Compound, Symmetry, Theory, Theoretical minimum direct band gap [eV], Theoretical density [g cm⁻³]
La₂NiCoO₆, No. 148, HSE, 2.40, 7.20